Computed values

HSE06 hybrid DFT gives the (0001) surface of RhZn₂Ga intermetallic (P6₃/mmc) (thickness t = 11.9 Å) (remark: doubtful) a work function of 4.17 eV.